DFT results

DFT-LDA gives the antipolar Pbca phase of HfO2 with In substituted on 6.25% of the cation sites and 1.56% of the O sites vacant for charge compensation (film constrained in plane to the (111) net of the polar phase, biaxially strained by 0%, own lowest-energy orientation, alloy modeled by one Hf30In2O63 SQS) (remark: not checked against measurements) a shortest edge of the pseudocubic cell of 4.972 Å, a middle edge of the pseudocubic cell of 5.002 Å and a longest edge of the pseudocubic cell of 5.184 Å.
r2SCAN+rVV10 predicts that aluminum-doped tetragonal ZrO2 (space group P42/nmc) with Al on 12.5% of its cation sites and compensating vacancies on 3.12% of its O sites (film constrained in plane to the (111) net of the polar phase, biaxially strained by +2%, own lowest-energy orientation, alloy modeled by one Zr28Al4O62 SQS) (remark: not checked against measurements; the tetragonal cell is distorted, and is tetragonal only on average) has a shortest edge of the pseudocubic cell of 5.081 Å, a middle edge of the pseudocubic cell of 5.105 Å and a longest edge of the pseudocubic cell of 5.230 Å.
r2SCAN+rVV10 predicts that P21/c Hf0.5Zr0.5O2 with 18.8% of the cations replaced by Ho, charge-balanced by O vacancies at 4.69% site concentration (stress-free, Hf13Zr13Ho6O61 SQS supercell, one configuration) (remark: not checked against measurements) has a shortest edge of the pseudocubic cell of 5.185 Å, a middle edge of the pseudocubic cell of 5.218 Å and a longest edge of the pseudocubic cell of 5.326 Å.
r2SCAN meta-GGA predicts that tetragonal P42/nmc Hf0.5Zr0.5O2 with Al substituting 6.25% of the cation sites and F substituting 3.12% of the anion sites (stress-free, Hf15Zr15Al2O62F2 SQS supercell, one configuration) (remark: not checked against measurements; the tetragonal cell has distorted in this method) has a shortest edge of the pseudocubic cell of 5.071 Å, a middle edge of the pseudocubic cell of 5.072 Å and a longest edge of the pseudocubic cell of 5.229 Å.
DFT-LDA gives Ca-doped polar orthorhombic Hf0.5Zr0.5O2 (Pca2₁) with Ca on 6.25% of cation sites and charge-compensating vacancies on 3.12% of O sites (film constrained in plane to the (001) net of the polar phase, biaxially strained by 0%, own lowest-energy orientation, alloy modeled by one Hf15Zr15Ca2O62 SQS) (remark: not checked against measurements) a shortest edge of the pseudocubic cell of 5.002 Å, a middle edge of the pseudocubic cell of 5.055 Å and a longest edge of the pseudocubic cell of 5.201 Å.
r2SCAN meta-GGA predicts that polar orthorhombic (Pca21) HfO2 with Gd on 12.5% of the cation sites and compensating vacancies on 3.12% of the O sites (clamped to the polar phase's (111) plane at -2% biaxial strain, in its own lowest orientation, one quasi-random Hf28Gd4O62 cell) (remark: not checked against measurements) has a shortest edge of the pseudocubic cell of 5.067 Å, a middle edge of the pseudocubic cell of 5.105 Å and a longest edge of the pseudocubic cell of 5.224 Å.
r2SCAN+rVV10 gives polar orthorhombic (Pca21) ZrO2 with Ti on 12.5% of the cation sites (clamped to the polar phase's (001) plane at -2% biaxial strain, in its own lowest orientation, one quasi-random Zr28Ti4O64 cell) (remark: not checked against measurements) a shortest edge of the pseudocubic cell of 4.916 Å, a middle edge of the pseudocubic cell of 5.155 Å and a longest edge of the pseudocubic cell of 5.279 Å.
DFT (PBEsol) gives tetragonal (P42/nmc) Hf0.75Zr0.25O2 with Mg on 6.25% of the cation sites and compensating vacancies on 3.12% of the O sites (stress-free, one quasi-random Hf23Zr7Mg2O62 cell) (remark: not checked against measurements; the tetragonal cell is distorted, and is tetragonal only on average) a shortest edge of the pseudocubic cell of 5.066 Å, a middle edge of the pseudocubic cell of 5.066 Å and a longest edge of the pseudocubic cell of 5.135 Å.
r2SCAN meta-GGA predicts that Gd-doped polar orthorhombic ZrO2 (Pca2₁) with Gd on 12.5% of cation sites and charge-compensating vacancies on 3.12% of O sites (film constrained in plane to the (001) net of the polar phase, biaxially strained by -2%, own lowest-energy orientation, alloy modeled by one Zr28Gd4O62 SQS) (remark: not checked against measurements) has a shortest edge of the pseudocubic cell of 5.019 Å, a middle edge of the pseudocubic cell of 5.203 Å and a longest edge of the pseudocubic cell of 5.347 Å.
r2SCAN meta-GGA predicts that monoclinic (P21/c) Hf0.25Zr0.75O2 with Al on 12.5% of the cation sites and compensating vacancies on 3.12% of the O sites (stress-free, one quasi-random Zr21Hf7Al4O62 cell) (remark: not checked against measurements) has a shortest edge of the pseudocubic cell of 5.066 Å, a middle edge of the pseudocubic cell of 5.181 Å and a longest edge of the pseudocubic cell of 5.249 Å.
r2SCAN meta-GGA predicts that Ta/N co-doped Hf0.5Zr0.5O2 (antipolar o-phase, Pbca, 12.5% Ta on cation sites, 6.25% N on anion sites) (stress-free, Hf14Zr14Ta4O60N4 SQS supercell, one configuration) (remark: not checked against measurements) has a shortest edge of the pseudocubic cell of 5.007 Å, a middle edge of the pseudocubic cell of 5.072 Å and a longest edge of the pseudocubic cell of 5.233 Å.
DFT (PBEsol) predicts that the antipolar Pbca phase of Hf0.5Zr0.5O2 with Er substituted on 6.25% of the cation sites and 1.56% of the O sites vacant for charge compensation (film constrained in plane to the (111) net of the polar phase, biaxially strained by +2%, own lowest-energy orientation, alloy modeled by one Hf15Zr15Er2O63 SQS) (remark: not checked against measurements) has a shortest edge of the pseudocubic cell of 5.072 Å, a middle edge of the pseudocubic cell of 5.124 Å and a longest edge of the pseudocubic cell of 5.280 Å.
DFT-LDA gives antipolar orthorhombic (Pbca) Hf0.5Zr0.5O2 (clamped to the polar phase's (101) plane at +1% biaxial strain, in its own lowest orientation, one quasi-random Hf16Zr16O64 cell) (remark: not checked against measurements) a shortest edge of the pseudocubic cell of 4.987 Å, a middle edge of the pseudocubic cell of 5.047 Å and a longest edge of the pseudocubic cell of 5.212 Å.
DFT (PBEsol) predicts that Sr-doped polar orthorhombic HfO2 (Pca2₁) with Sr on 6.25% of cation sites and charge-compensating vacancies on 3.12% of O sites (film constrained in plane to the (111) net of the polar phase, biaxially strained by 0%, own lowest-energy orientation, alloy modeled by one Hf30Sr2O62 SQS) (remark: not checked against measurements) has a shortest edge of the pseudocubic cell of 5.023 Å, a middle edge of the pseudocubic cell of 5.094 Å and a longest edge of the pseudocubic cell of 5.252 Å.
DFT (PBEsol) gives the antipolar Pbca phase of ZrO2 with Ba substituted on 6.25% of the cation sites and 3.12% of the O sites vacant for charge compensation (film constrained in plane to the (001) net of the polar phase, biaxially strained by -2%, own lowest-energy orientation, alloy modeled by one Zr30Ba2O62 SQS) (remark: not checked against measurements) a shortest edge of the pseudocubic cell of 4.948 Å, a middle edge of the pseudocubic cell of 5.193 Å and a longest edge of the pseudocubic cell of 5.303 Å.
r2SCAN+rVV10 gives antipolar orthorhombic (Pbca) ZrO2 co-doped with 6.25 cat.% La and 6.25 cat.% Nb (film constrained in plane to the (001) net of the polar phase, biaxially strained by 0%, own lowest-energy orientation, alloy modeled by one Zr28La2Nb2O64 SQS) (remark: not checked against measurements) a shortest edge of the pseudocubic cell of 5.067 Å, a middle edge of the pseudocubic cell of 5.097 Å and a longest edge of the pseudocubic cell of 5.293 Å.